DFT results

ZrTi3Cu4 (P4mm) by r²SCAN -> formation energy per atom -0.12 eV atom⁻¹
Sr2TiGeO6 (Fm-3m) by HSE06 -> formation energy per atom -2.80 eV atom⁻¹
YAg2Si2 (I4/mmm) by HSE06 -> formation energy per atom -0.43 eV atom⁻¹
ZrAgGa (I4mm) by HSE06 -> formation energy per atom -0.28 eV atom⁻¹
BaCd2S3 (Immm) by r²SCAN -> formation energy per atom -1.23 eV atom⁻¹
BaCa2Bi2 (P-3m1) by r²SCAN -> formation energy per atom -1.14 eV atom⁻¹
WMo2C3 (Cm) by BEEF-vdW (remark: doubtful: it includes the strain energy of another functional's geometry) -> formation energy per atom -0.17 eV atom⁻¹
ZrNbSi2 (P21/m) by PBEsol -> formation energy per atom -0.82 eV atom⁻¹